Formula, Symmetry, Case, Functional, Mean distance from O to 4 Ca neighbours (for the defect's O) [Å]
CaF2, Fm-3m, "O on F's site, charge -1, Td symmetry", RPBE at r²SCAN's lattice, 2.210